Computed values

* 4H-SiC in P6₃mc, Pt dopant on a C site, 4H, C(k) site, q = +2, defect concentration 1×10²⁰ cm⁻³, T = 300 K, RTA, free-carrier scattering neglected: PBEsol (partly with r²SCAN force constants) + T-matrix and Boltzmann transport (remark: the same calculation in r2SCAN missed its lab check on dopants that give free carriers; the defect's scattering is probably a little low; from a small supercell, whose images affect the defect strongly) phonon frequency (below which 50% of the heat is carried) 5.5 THz, phonon mean free path (below which 50% of the heat is carried) 110 nm